r2SCAN+rVV10 predicts that NiZnAsBr [Pmmn] has a magnetic moment of 0.00 μB/atom.

hybrid DFT (HSE06) predicts that tetragonal InCdMgLiTe4 [I-4] has a magnetic moment of 0.00 μB/atom.

DFT (r2SCAN) gives trigonal EuCs2O2 [P-3m1] (remark: the magnetic order is undecided) a magnetic moment of 1.30 μB/atom.

r2SCAN+rVV10 predicts that tetragonal Mn7As3 [P4] has a magnetic moment of 0.16 μB/atom.

DFT (r2SCAN) predicts that tetragonal ScGe3N5 [I4/m] has a magnetic moment of 0.00 μB/atom.

r2SCAN+rVV10 gives Mo2CoAs3 [P-6m2] (remark: the magnetic order is undecided) a magnetic moment of 0.00 μB/atom.

r2SCAN+U gives orthorhombic VRu2O4F2 [Pmn21] a magnetic moment of 0.24 μB/atom.

DFT (r2SCAN) gives monoclinic CuFe2Hf5 [Cm] a magnetic moment of 0.00 μB/atom.

hybrid DFT (HSE06) gives Ag4O(NO3)2 [P-4n2] a magnetic moment of 0.00 μB/atom.

r2SCAN+rVV10 gives trigonal ScMgCl4 [P-3m1] (remark: the magnetic order is undecided) a magnetic moment of 0.00 μB/atom.

DFT (r2SCAN) predicts that trigonal FeMn3Ge3 [P-31m] (remark: the magnetic order is undecided) has a magnetic moment of 1.71 μB/atom.

DFT (r2SCAN) gives SrMo2O6 [P4/mmm] a magnetic moment of 0.00 μB/atom.

r2SCAN+rVV10 gives tetragonal Y2Sr2CP2 [P4/nmm] (remark: the magnetic order is undecided) a magnetic moment of 0.05 μB/atom.

DFT (r2SCAN) gives trigonal MoW2N5 [P31m] a magnetic moment of 0.00 μB/atom.

r2SCAN+U gives NiWSiO6 [P-1] (remark: the magnetic order is undecided) a magnetic moment of 0.11 μB/atom.

DFT (r2SCAN) predicts that hexagonal Al2O3 [P61] has a magnetic moment of 0.00 μB/atom.

r2SCAN+rVV10 gives HgBe4Se5 [P21] a magnetic moment of 0.00 μB/atom.

DFT (r2SCAN) predicts that trigonal AlBe5Ni12Si6 [P3] has a magnetic moment of 0.00 μB/atom.

DFT (r2SCAN) gives tetragonal Mo10Ba10O29 [P4/m] a magnetic moment of 0.00 μB/atom.

r2SCAN+rVV10 predicts that orthorhombic HgNdCsPo3 [Cmcm] (remark: 4f moments left out) has a magnetic moment of 0.00 μB/atom.

r2SCAN+U+rVV10 predicts that trigonal RhGaFeCuO5 [P3m1] (remark: the magnetic order is undecided) has a magnetic moment of 0.19 μB/atom.

DFT (r2SCAN) gives monoclinic Sn5Fe3La2 [C2/m] a magnetic moment of 0.00 μB/atom.

DFT (r2SCAN) gives orthorhombic AlDy2FrO5 [P212121] (remark: 4f moments left out) a magnetic moment of 0.00 μB/atom.

r2SCAN+rVV10 predicts that monoclinic V3Sc2Sb4 [P21/m] (remark: the magnetic order is undecided) has a magnetic moment of 0.15 μB/atom.

DFT (r2SCAN) predicts that rhombohedral Ta3C2 [R-3m] has a magnetic moment of 0.00 μB/atom.

r2SCAN+rVV10 predicts that InSnSiN3 [Pmn21] has a magnetic moment of 0.00 μB/atom.

DFT (r2SCAN) gives triclinic InMg2O4 [P1] a magnetic moment of 0.01 μB/atom.

DFT (r2SCAN) predicts that orthorhombic Ir4Ge3 [Pnma] has a magnetic moment of 0.00 μB/atom.

hybrid DFT (HSE06) gives tetragonal Mn2Ba3As2Te2 [I4/mmm] a magnetic moment of 0.00 μB/atom.

DFT (r2SCAN) gives SrSn2Se5 [P63/mcm] (remark: the magnetic order is undecided) a magnetic moment of 0.03 μB/atom.

r2SCAN+U gives orthorhombic VInO3 [Ibca] a magnetic moment of 0.00 μB/atom.

r2SCAN+rVV10 gives rhombohedral MnSb2Se4 [R-3m] a magnetic moment of 0.00 μB/atom.